First-principles data

OsSbTe (P21/c) by r2SCAN meta-GGA => vibrational free energy F$_{vib}$ at T = 50 K 29 meV per atom, vibrational free energy F$_{vib}$ at T = 100 K 26 meV per atom, vibrational free energy F$_{vib}$ at T = 200 K 7 meV per atom, vibrational free energy F$_{vib}$ at T = 298 K -23 meV per atom, vibrational free energy F$_{vib}$ at T = 600 K -158 meV per atom, vibrational free energy F$_{vib}$ at T = 1000 K -397 meV per atom
Sr$_2$NiWO$_6$ (C2/m) by r2SCAN+U (remark: has imaginary modes) => minimum phonon frequency (negative if imaginary) -34 cm^-1, maximum phonon frequency 853 cm^-1
CuCd$_2$GaTe$_4$ (I-42m) by r2SCAN+rVV10 => rms atomic displacement of copper per Cartesian direction at 298 K 0.143 Å, rms atomic displacement of cadmium per Cartesian direction at 298 K 0.141 Å, rms atomic displacement of gallium per Cartesian direction at 298 K 0.119 Å, rms atomic displacement of tellurium per Cartesian direction at 298 K 0.117 Å
ThZr$_2$F$_{12}$ (C2/m), electron transport by r2SCAN with spin–orbit coupling => 600 K Seebeck coefficient when doped to 1e+18 carriers per cubic centimeter -700 μV K⁻¹, 600 K Seebeck coefficient when doped to 1e+19 carriers per cubic centimeter -502 μV K⁻¹, 600 K Seebeck coefficient when doped to 1e+20 carriers per cubic centimeter -304 μV K⁻¹, 600 K Seebeck coefficient when doped to 1e+21 carriers per cubic centimeter -109 μV K⁻¹
huanghoite-(Ce) (BaCe(CO$_3$)$_2$F) by r2SCAN+U => shortest C–O bond length 1.28 Å, shortest Ce–F bond length 2.34 Å, shortest Ba–O bond length 2.82 Å
hexagonal Dy$_2$O$_3$ by r2SCAN meta-GGA => specific isochoric heat capacity c$_v$ at T = 298 K 0.272 kJ/(kg K)
wurtzite-derived Mg$_2$SbN$_3$, electron transport by r2SCAN with spin–orbit coupling => peak relaxation-time-normalized power factor at 300 K 2.0 ×10¹⁰ W/(m K² s), peak relaxation-time-normalized power factor at 600 K 5.4 ×10¹⁰ W/(m K² s), peak relaxation-time-normalized power factor at 900 K 9.6 ×10¹⁰ W/(m K² s)
InGaN2 (Pmc21), holes by r2SCAN with spin–orbit coupling (remark: The undoped crystal's own electrons and holes change the coefficient by 10 μV/K or more up to 10¹⁸ per cm³ at 900 K, and the second set's often at heavier doping and lower temperature too. Those values hang on the gap, and on giving electrons and holes the same relaxation time. r2SCAN usually makes a gap too narrow. HSE06 gives these bands a gap of 1.60 eV) => peak relaxation-time-normalized power factor at 300 K 10 ×10¹⁰ W/(m K² s), peak relaxation-time-normalized power factor at 600 K 31 ×10¹⁰ W/(m K² s), peak relaxation-time-normalized power factor at 900 K 55 ×10¹⁰ W/(m K² s)
CoZr2S4 (Cm) by HSE06 hybrid DFT => ion-clamped dielectric constant 16.5, n 4.07, optical anisotropy Δn 1.738, electronic zero-frequency reflectivity R(0) 0.366, electronic contribution to the polarizability 27.2 Å³ per formula unit
FeN (F-43m) by r2SCAN meta-GGA => vibrational free energy F$_{vib}$ at T = 50 K 68 meV per atom, vibrational free energy F$_{vib}$ at T = 100 K 67 meV per atom, vibrational free energy F$_{vib}$ at T = 200 K 59 meV per atom, vibrational free energy F$_{vib}$ at T = 298 K 44 meV per atom, vibrational free energy F$_{vib}$ at T = 600 K -38 meV per atom, vibrational free energy F$_{vib}$ at T = 1000 K -203 meV per atom
wurtz-stannite Ag$_2$CdGeS$_4$ by r2SCAN meta-GGA => elastic stiffness C11 77.1 GPa, elastic stiffness C12 47.3 GPa, elastic stiffness C13 40.5 GPa, elastic stiffness C22 80.8 GPa, elastic stiffness C23 50.0 GPa, elastic stiffness C33 99.9 GPa
NdZnAsO (P4/nmm) by r2SCAN meta-GGA => 298 K rms displacement ⟨u_c²⟩^(1/2) of neodymium atoms 0.082 Å, root-mean-square displacement of neodymium perpendicular to the c axis at 298 K 0.074 Å, 298 K rms displacement ⟨u_c²⟩^(1/2) of zinc atoms 0.116 Å, root-mean-square displacement of zinc perpendicular to the c axis at 298 K 0.102 Å, 298 K rms displacement ⟨u_c²⟩^(1/2) of arsenic atoms 0.090 Å, root-mean-square displacement of arsenic perpendicular to the c axis at 298 K 0.092 Å